Calculated properties

crystal  space group  method  remark  energy of mixing from Ca2Al2O5 and Sr2Al2O5 in the Ima2 structure [meV/atom]
monoclinic Al2 Ca1 O5 Sr1  Cm, No. 8  AM05  doubtful: it includes the strain energy of another functional's geometry  13.22